First-principles data

Cs5Mo4SbO16 (P-1) by r²SCAN => magnetic moment 0.00 μ_B/atom
Ta4Mo3PtC2N4 (P-6m2) by PBEsol => formation energy -0.77 eV atom⁻¹
CsCl-type MgRh(110) by r²SCAN => electron work function 4.32 eV
KBaFe3Co3 (Amm2) by r²SCAN => mean surface energy of the equilibrium morphology 0.49 J m-2, area fraction of the dominant facet family in the Wulff shape 52 %, ECS flatness 1.05, elongation of the Wulff polyhedron 2.27, sphericity of the equilibrium crystal shape 0.84, formation energy ΔE_f for a 5 nm crystallite 0.676 eV atom⁻¹